## SrYPd₂ (Pm)
optB88-vdW results
remark: doubtful: it includes the strain energy of another functional's geometry
energy of mixing ΔE_mix (reference states: YPd and SrPd, both in space group Cmcm): 54.42 meV atom⁻¹